Simulation summary

PET-OMat-S (machine-learned potential) predicts that RuCs<sub>2</sub>Cl<sub>5</sub>Br [I4mm] (-1.5% [100] uniaxial strain) has a cell volume per atom of 33.0 Å3/atom.

r²SCAN+rVV10 predicts that Ba2TiSnO6 [Fm-3m] has a calculated direct band gap of 3.503 eV.

PET-OMAD-S+D3(BJ) (machine-learned potential) gives LaH<sub>2</sub>I [R-3m] a C<sub>44</sub> of 14.78 GPa and a polycrystalline Poisson's ratio ν (Hill average) of 0.281.

DFT (LDA) predicts that Ta<sub>3</sub>Ba<sub>4</sub>NaO<sub>12</sub> [Im-3m] has an electron effective mass m* of 0.78 m₀.

DFT (PBEsol) predicts that AgEuTeF [P4/nmm] (+1.5% [110] uniaxial strain) has a largest atomic spin magnetic moment of 6.641 Bohr magnetons, an E<sub>strain</sub> of 0.757 meV/atom and a uniaxial stress σ (positive in tension) of 0.860 GPa.

hybrid DFT (HSE06) predicts that SrTiH4 [R-3m] has a bulk modulus of 73 GPa.

DFT (r2SCAN) gives WV<sub>3</sub>Ta<sub>2</sub> [R-3m] ((11-20) in-plane biaxial strain of -2%) an E<sub>strain</sub> of 14.84 meV/atom and an avg. in-plane stress (+ = tension) of -7.906 GPa.

DFT (r2SCAN) predicts that AlNi<sub>4</sub>Zr<sub>5</sub> [P4/m] (+0.8% [110] uniaxial strain) has a c of 3.292 angstrom, a crystallographic density D<sub>x</sub> of 6.998 g/cm^3, a mean nearest-neighbor separation of 2.658 angstrom, a smallest first-neighbour distance of nickel of 2.577 angstrom, a longest Ni–neighbour distance in the first coordination sphere of 2.886 angstrom and an average transverse strain of -0.272 %.